DFT results

We ran r²SCAN on r²SCAN+rVV10 geometries on the reaction Ga-O + H2S → Ga-SH + H-O of one molecule with one Ga-O bond in Ga2O3 in non-crystalline form (one scissile bond of 1.91 Å selected for a low-lying transition state, with 5 O around the target Ga and 3 Ga around the leaving O, whose other bonds are at 120° and 121° to it) (remark: not checked against measurements; a learned potential made the glass; the search is unsure in glasses with a metal) and found that its energy of the molecule beside the bond before it reacts (relative to the free gas and the empty glass) is 0.40 eV.
When the reaction Si-Si + H2S → Si-SH + H-Si of one molecule with one Si-Si bond in a-Si:H supercell of composition H12Si108 (hydrogen atomic fraction 10%) (representative site, bond length 2.36 Å, first shell of attacked Si: 4 Si, first shell of leaving Si: 4 Si at 88°, 102°, 111° to the bond) is calculated with r²SCAN+rVV10 (remark: not checked against measurements; a learned potential made the glass; other bonds change too; some cells of the glass have a lower form), the energy of the molecule beside the bond before it reacts (relative to the free gas and the empty glass) is 2.35 eV.
We ran r²SCAN on r²SCAN+rVV10 geometries on the reaction Si-OH + HBr → Si-Br + H2O of one molecule with one Si-OH bond in amorphous SiO2 with one OH group to six Si (modelled as Si36O75H6) (at one 1.61 Å bond picked as typical, with the attacked Si bonded to 4 O, and the leaving O to 1 H and 1 Si at an angle of 120° to the bond) (remark: not checked against measurements; the glass is a bond-switching model) and found that its energy of the molecule beside the bond before it reacts (relative to the free gas and the empty glass) is 1.14 eV.
When the reaction Si-C + HBr → Si-Br + H-C of one molecule with one Si-C bond in OSG network (SiCOH) of composition Si32C16O48H32 whose bridging units are 25% CH2 (one representative site, d(Si–C) = 1.85 Å, attacked Si bound to 2 O + 2 C, leaving C to 2 H + 2 Si, ∠Si–C–X = 110°, 110°, 111°) is calculated with r²SCAN on r²SCAN+rVV10 geometries (remark: not checked against measurements; the glass is a bond-switching model), the energy of the molecule beside the bond before it reacts (relative to the free gas and the empty glass) is -0.25 eV.
We ran PBE0-D3(BJ) on r²SCAN+rVV10 geometries on the reaction W-O + H2O → W-OH + H-O of one molecule with one W-O bond in WO3 in non-crystalline form (for one 1.76 Å W–O bond chosen for its low-energy transition state, attacked W coordinated by 5 O, leaving O by 2 W, W–O–W angle 126°) (remark: not checked against measurements; a learned potential made the glass; other bonds change too; its cells are open ones, with large voids; the search is unsure in glasses with a metal) and found that its energy of the molecule beside the bond before it reacts (relative to the free gas and the empty glass) is -0.43 eV.
We ran r²SCAN+rVV10 on the reaction Ca-O + HF → Ca-F + H-O of one molecule with one Ca-O bond in CaMgSi2O6 in non-crystalline form (at a representative 2.43 Å Ca–O bond, with the attacked Ca coordinated by 7 O, and the leaving O by 1 Si and 3 Ca at 105°, 110° and 117° to that bond) (remark: not checked against measurements; a learned potential made the glass; other bonds change too; the search is unsure in glasses with a metal) and found that its energy of the molecule beside the bond before it reacts (relative to the free gas and the empty glass) is -0.74 eV.
We ran rev-vdW-DF2 on r²SCAN+rVV10 geometries on the reaction Si-O + HCl → Si-Cl + H-O of one molecule with one Si-O bond in a-SiOₓ (x = 1.75, Si40O70 model) (scission of a representative 1.62 Å bond, with 4 O around the attacked silicon and 2 Si subtending 127° at the leaving oxygen) (remark: not checked against measurements; the glass is a bond-switching model) and found that its energy of the molecule beside the bond before it reacts (relative to the free gas and the empty glass) is -0.14 eV.
When the reaction Ge-S + H2S → Ge-SH + H-S of one molecule with one Ge-S bond in GeS2 in non-crystalline form (scission of a representative 2.22 Å bond, with 4 S around the attacked germanium and 2 Ge subtending 106° at the leaving sulfur) is calculated with r²SCAN+rVV10 (remark: not checked against measurements; a learned potential made the glass), the energy of the molecule beside the bond before it reacts (relative to the free gas and the empty glass) is -0.42 eV.
We ran PBE0-D3(BJ) on r²SCAN+rVV10 geometries on the reaction Si-Si + CH3OH → Si-OCH3 + H-Si of one molecule with one Si-Si bond in amorphous hydrogenated silicon carbide (a-SiC:H) containing 42 at.% hydrogen (Si40C44H60 model) (d(Si–Si) = 2.4 Å, bond selected for a low-lying TS and product, attacked Si bonded to 3 C + 1 Si, leaving Si bonded to 3 C + 1 Si, angles 96°, 101°, 118° to the bond) (remark: not checked against measurements; the glass is a bond-switching model) and found that its energy of the molecule beside the bond before it reacts (relative to the free gas and the empty glass) is -0.45 eV.
When the reaction Ti-O + NH3 → Ti-NH2 + H-O of one molecule with one Ti-O bond in SrTiO3 in non-crystalline form (for cleavage of an individual 1.77 Å Ti–O bond chosen for a low-lying transition state, target Ti bearing 5 O, departing O shared by 1 Ti and 3 Sr at 91°, 100° and 147° to that bond) is calculated with rev-vdW-DF2 on r²SCAN+rVV10 geometries (remark: not checked against measurements; a learned potential made the glass; other bonds change too; the search is unsure in glasses with a metal), the energy of the molecule beside the bond before it reacts (relative to the free gas and the empty glass) is 0.34 eV.
We ran rev-vdW-DF2 on r²SCAN+rVV10 geometries on the reaction Si-N + H2 → Si-H + H-N of one molecule with one Si-N bond in Hf2Si2O5N2 in non-crystalline form (at one 1.68 Å bond picked for a low transition state, with the attacked Si bonded to 2 O and 2 N, and the leaving N to 2 Si and 1 Hf at angles of 121° and 128° to the bond) (remark: not checked against measurements; a learned potential made the glass; the search is unsure in glasses with a metal) and found that its energy of the molecule beside the bond before it reacts (relative to the free gas and the empty glass) is 0.35 eV.
When the reaction Si-O + H2 → Si-H + H-O of one molecule with one Si-O bond in Zn2SiO4 in non-crystalline form (for cleavage of one typical Si–O bond of length 1.6 Å, Si center bound to 4 O, departing O bound to 1 Si and 2 Zn, angles at O of 96° and 149° to the bond) is calculated with rev-vdW-DF2 on r²SCAN+rVV10 geometries (remark: not checked against measurements; a learned potential made the glass; the search is unsure in glasses with a metal), the energy of the molecule beside the bond before it reacts (relative to the free gas and the empty glass) is 0.19 eV.
When the reaction As-As + HCl → As-Cl + H-As of one molecule with one As-As bond in As2Se3 in non-crystalline form (typical single bond, r = 2.48 Å, attacked As (2 Se, 1 As), leaving As (2 Se, 1 As, at 97° and 102° to the bond)) is calculated with rev-vdW-DF2 on r²SCAN+rVV10 geometries (remark: not checked against measurements; a learned potential made the glass), the energy of the molecule beside the bond before it reacts (relative to the free gas and the empty glass) is -0.21 eV.
We ran PBE0-D3(BJ) on r²SCAN+rVV10 geometries on the reaction Si-N + H2S → Si-SH + H-N of one molecule with one Si-N bond in amorphous Si40O40N18C10H14 cell representing SiOCN with 11 at.% H (one typical site, bond length 1.74 Å, attacked Si bound to 3 O and 1 N, leaving N bound to 1 H and 2 Si with angles of 107° and 139° to that bond) (remark: not checked against measurements; the glass is a bond-switching model) and found that its energy of the molecule beside the bond before it reacts (relative to the free gas and the empty glass) is -0.48 eV.
We ran r²SCAN+rVV10 on the reaction Zr-O + H2S → Zr-SH + H-O of one molecule with one Zr-O bond in ZrO2 in non-crystalline form (single typical site: bond length 2.04 Å, Zr under attack with 6 O neighbors, departing O with 3 Zr neighbors and angles to the bond of 106° and 142°) (remark: not checked against measurements; a learned potential made the glass; other bonds change too; the search is unsure in glasses with a metal) and found that its energy of the molecule beside the bond before it reacts (relative to the free gas and the empty glass) is 2.16 eV.
When the reaction Te-O + H2O → Te-OH + H-O of one molecule with one Te-O bond in TeO2 in non-crystalline form (scission of a representative 2.13 Å bond, with 4 O around the attacked tellurium and 2 Te subtending 132° at the leaving oxygen) is calculated with r²SCAN+rVV10 (remark: not checked against measurements; a learned potential made the glass; other bonds change too), the energy of the molecule beside the bond before it reacts (relative to the free gas and the empty glass) is -0.23 eV.